Q: What does vdW-DF2 give for full-Heusler Ru$_{2}$TiSi?
A: The volume is 14.3 Å³ per atom.